First-principles data

A Ga atom (neighbours O at 1.90, 1.90, 1.91 and 1.96 Å; H at 1.90 Å; nearest metal Ga at 3.10 Å; 1.9 Å from the defect) at an O vacancy holding one H (charge +1; as H on metal; the missing O was bonded to 1 In and 2 Ga; nearest metals Ga at 1.9 Å, Ga at 2.1 Å, In at 2.3 Å, Zn at 2.8 Å and Zn at 3.1 Å) in InGaZnO₄ in the amorphous state was studied in DFT (r2SCAN) (remark: such values missed their lab check; a learned potential made the glass; includes a lasting rearrangement of the glass), where its ⁷¹Ga quadrupolar coupling constant C_Q equals 11.9 MHz and its quadrupolar asymmetry equals 0.59.

ScRu₃C [#221] was studied in LAK (remark: not checked against measurements), where its G/A (ballistic) across (001) equals 0.566 ×10¹⁵ S/m², its G/A (ballistic) across (110) equals 0.512 ×10¹⁵ S/m², its G/A (ballistic) across (111) equals 0.515 ×10¹⁵ S/m² and its ballistic conductance per area, mean over all planes equals 0.530 ×10¹⁵ S/m².

The 13 O atoms (those within 4 Å of the defect) at an O vacancy (charge 0; the missing O was bonded to 4 In; nearest metals In at 2.0 Å, In at 2.0 Å, In at 2.4 Å, In at 2.7 Å and In at 4.0 Å) in amorphous In2O3 was studied in DFT (r2SCAN) (remark: not checked against measurements; a learned potential made the glass; it may ionize in a larger cell), where its average defect-induced change in the initial-state O 1s binding energy of the same atoms equals 0.04 eV.

Within DFT-PBEsol, Cl at the Ir Σ3 (111)[1-10] symmetric tilt GB (fcc) (one solute atom per 0.77 nm²) (remark: only its sign in r2SCAN was checked against measurements) is found to have a Rice-Wang change in work of separation per solute atom, solute at its most stable site on either fracture surface (negative if embrittling) of -5.83 eV.

Within ωB97M-V//PBE0-D3(BJ), the gas-phase reaction Cu(hfac)2 + H2O → Cu(OH)(hfac) + Hhfac (hfac: hexafluoroacetylacetonato) (remark: not checked against measurements) is found to have a heat of reaction at 298 K (ΔH, negative if exothermic) of 120.8 kJ mol⁻¹, a free energy change ΔG for the reaction at 298 K, 1 bar of 101 kJ mol⁻¹, a free energy change ΔG for the reaction at 500 K, 1 bar of 86 kJ mol⁻¹ and a free energy change ΔG for the reaction at 700 K, 1 bar of 71 kJ mol⁻¹.

Within rev-vdW-DF2, the NbSi₂(10-12) slab with one B atom substituted at the Nb site 0.7 Å below its Si-terminated surface (B relaxes off the site) (remark: metastable, as the impurity lies over 1 eV lower away from the site) is found to have a B height above the topmost atoms of the clean surface of -1.03 angstrom, a B displacement from the ideal lattice site of 1.21 angstrom, a nearest-neighbor B–Si distance of 2.05 angstrom, a nearest-neighbor B–Nb distance of 2.25 angstrom, a Bader charge on B of -1.22 e and a maximum host-atom displacement Δr_max of 0.89 angstrom.

Within RPBE//rev-vdW-DF2, the reaction CHCN* → CH* + CN* on Cu(111) is found to have a forward activation barrier from the adsorbed reactant of 1.38 eV.

Within HSE06 on r2SCAN geometries, an O atom (bonded to 3 In and 1 Zn at 2.05 to 2.40 Å) in amorphous oxide with a metal composition of In:Ga:Zn = 4:2:3 (defect-free, quenched sample 2) (remark: such values missed their lab check; a learned potential made the glass) is found to have a ¹⁷O quadrupolar coupling constant C_Q of 4.84 MHz.